Computed values

With GGA-PBEsol, we obtain for FeB-type hafnium monosilicide (crystal structure from r²SCAN, cell edges b, c, a in order of increasing length) a ballistic conductance per unit area across the (111) plane of 0.248 ×10¹⁵ S/m².
Calculations on Mn single atom on pristine 1T-phase HfSe$_2$ monolayer, free-standing with HSE06+rVV10 on r2SCAN+rVV10 geometries (remark: the same calculation in r2SCAN+rVV10 missed its lab check; may not be converged) yield an adsorption energy at the most stable site, relative to the isolated atom (positive = bound) of 1.67 eV and an E$_{TS}$ (through-sheet penetration, free atom = 0) of 0.64 eV.
With r2SCAN+rVV10 on rescaled rev-vdW-DF2 geometries, we obtain for I in place of one Ti atom 2.2 Å below the Ti(0001) surface (remark: the same calculation in rev-vdW-DF2 missed its lab check on pure metals; magnetic, but relaxed without spin; reference state: magnetic, but relaxed without spin) an energy of the impurity at this site relative to the same kind of site 4.5 Å deep (negative means more stable here) of 0.57 eV.
With HSE06-D3(BJ)//r2SCAN+rVV10, we obtain for the reaction O-H* + Ru(EtCp)2 → O-Ru(EtCp)* + EtCpH (Ru(EtCp)2 = bis(ethylcyclopentadienyl)ruthenium) at a full inhibitor layer of butyltrihydroxysilane (bound by Si(nBu)(OH)3 + H* → SiC4H11O2* + H2O; 2.8 per nm²), less one molecule per cell, on a-SiO$_2$ slab with 4.1 surface OH per nm² (1.45 nm² periodic slab model) (remark: not checked against measurements; one patch of a glass that a learned potential made; the slab has a lower form) a reaction energy from the separated reactants to the adsorbed products of 0.52 eV.